First-principles data

orthorhombic KN5 (potassium pentazolate) (Pnma) by r2SCAN -> mean longitudinal optical phonon energy 22 meV
cubic Cd4Te3Se (P-43m) by r2SCAN and r2SCAN+rVV10 -> largest linear electro-optic coefficient 5.91 pm/V, largest product of the cubed refractive index and the Pockels coefficient 117 pm/V, maximum electro-optic figure of merit n³r/ε (ε along the field) 11.2 pm/V, refr. index 2.706
pyrite-type SiP2 (Pa-3), electrons by HSE06+SOC -> Seebeck coefficient S at T = 900 K and doping concentration 1e+18 cm⁻³ 20 μV K⁻¹, Seebeck coefficient S at T = 900 K and doping concentration 1e+19 cm⁻³ 19 μV K⁻¹, Seebeck coefficient S at T = 900 K and doping concentration 1e+20 cm⁻³ 15 μV K⁻¹, Seebeck coefficient S at T = 900 K and doping concentration 1e+21 cm⁻³ -37 μV K⁻¹
triclinic W2ZnCuO8 (P1), for T = 600 K by r2SCAN -> a-axis phonon thermal conductivity κph 2.2 W/m-K, lattice thermal conductivity κl in the b direction 3.2 W/m-K, lattice thermal conductivity along the c axis 1.7 W/m-K